Simulation summary

rev-vdW-DF2 gives H2/SiCl-covered δ-Ni2Si(100) (b < a < c, Ni-terminated, 5.7 SiCl/nm²) (1.05 nm² cell) a shortest bond from adsorbate H to surface Ni of 1.65 Å and a H-H bond length within the adsorbate of 0.85 Å.

RPBE on r2SCAN geometries predicts that an Ge atom occupying an Zr site in amorphous Ru50Zr50 (mean over sites) (remark: not checked against measurements; a learned potential made the glass; only 1 site gave a value) has a substitution energy (against bulk Ge and bulk Zr) of 0.79 eV.

DFT-HSE06 gives Zn on Al's site next to interstitial H in wurtzite AlN in P63mc (charge +1, spin 1/2, about Cs symmetry, nucleus: N with 3 Al at 1.90 to 1.94 Å and 1 Zn at 2.04 Å, with the most spin) a net p spin on the atom (in its PAW sphere) of 0.333 electrons.

HSE06 on r2SCAN+rVV10 geometries predicts that zinc blende ZnO with La on 12.5% of the cation sites and compensating vacancies on 6.25% of the cation sites (stress-free, one quasi-random Zn39La6O48 cell) (remark: not checked against measurements) has a highest filled level relative to the wurtzite phase's (aligned at the anions) of -0.09 eV and a lowest empty level relative to the wurtzite phase's (aligned at the anions) of -0.09 eV.

PBE0-D3(BJ)//ωB97X-D3(BJ) gives the gas-phase ligand exchange TiHBr3 + BH3 → TiH2Br2 + BH2Br (remark: not checked against measurements) a reaction enthalpy at 298 K of 107.8 kJ/mol.

DFT-HSE06 gives Ca on Al's site next to Zn on Al's site in α-Al2O3 in R-3c (in its lowest form at each charge) (remark: the pair may not be bound; the supercell may bias an open shell's anisotropy; its two charges lie on unlike sites or axes; not checked against measurements) a transition level above the valence band top at a hydrostatic volume change of -1.5% (-1/-2) of 1.991 eV, a transition level above the valence band top at a hydrostatic volume change of +1.5% (-1/-2) of 1.871 eV, a transition level above the valence band top at -2% biaxial strain in the (001) plane (-1/-2) of 1.971 eV, a transition level above the valence band top at +2% biaxial strain in the (001) plane (-1/-2) of 1.670 eV, a transition level above the valence band top at -1% strain under uniaxial stress along [100] in the most favourable orientation (-1/-2) of 1.954 eV and a transition level above the valence band top at +1% strain under uniaxial stress along [100] in the most favourable orientation (-1/-2) of 1.919 eV.

PBEsol on HSE06 geometries gives Cr on Ti's site in tetragonal SrTiO3 in I4/mcm (charge +1, spin 1/2, about C1 symmetry, nucleus: O with 1 Ti at 1.83 Å, 1 Cr at 2.11 Å and 3 Sr at 2.67 to 2.78 Å, 2.11 Å from the atom with the most spin) (remark: some of the distortion may be the host's own) an isotropic ¹⁷O hyperfine coupling a of -0.78 MHz, an axial ¹⁷O hyperfine coupling b (A∥ = a + 2b) of -1.63 MHz, a quadrupole coupling eQVzz/h of ¹⁷O of -1.42 MHz and a net spin on the atom (in its Voronoi cell) of 0.010 electrons.

r2SCAN+rVV10 predicts that the band of the C-C stretch of CH3 bonded to C (mixed with the C-C stretch of CH2 bonded to C and Si; one mode per cell) at the reacting site after the step O-H* + Si(nPr)(OMe)3 → O-Si(nPr)(OMe)2* + MeOH on hydroxylated (101) face of α-cristobalite SiO2 with 4.9 OH nm⁻² present as single silanols (1.6 nm² cell) (remark: not checked against measurements; the product may have lower forms) has an infrared intensity (per cell, field normal to the surface) of 0.8 km/mol.

rev-vdW-DF2 predicts that the reaction Al(CH3)2ClF* → Al(CH3)2Cl* + F* on Al/Ru-terminated RuAl(110) (remark: this method puts whole depositions too far uphill; an adsorbate has partly split) has a reaction energy (each species adsorbed separately) of 0.22 eV.

DFT-r2SCAN gives a Ga atom (bonded to 5 O at 1.87 to 2.00 Å) in In-Ga-Zn oxide (amorphous, 3:1:1 metal atomic ratio) (defect-free, quenched sample 6) (remark: such values missed their lab check; a learned potential made the glass) a quadrupole coupling C_Q of ⁷¹Ga of 6.6 MHz and a field-gradient asymmetry η of 0.47.

DFT-HSE06 gives an O vacancy with added 2 H near the interface of amorphous SiO2 on amorphous InGaZnO4 (6.3 Å into the amorphous InGaZnO4 from interface 2) (remark: one site in one model; one charge is only metastable; the glass itself may hold the carrier; the passivant doesn't stay bonded at the defect; includes a wider rearrangement of the stack; an unsure charge correction; its depth differs with its charge; this method missed its lab check) a transition level above valence band of amorphous InGaZnO4 (+4/+2) of 2.80 eV.

DFT-r2SCAN gives the Ag_Zn-F_O associate in wurtzite zinc monoxide (charge 0) a Bader charge of Zn (mean over 2 atoms 3.9 Å from the defect's centre) of 1.27 e, a Bader charge of O (one atom 4.0 Å from the defect's centre) of -1.27 e, a Bader charge of O (one atom 4.1 Å from the defect's centre) of -1.27 e and a Bader charge of Zn (mean over 2 atoms 4.2 Å from the defect's centre) of 1.27 e.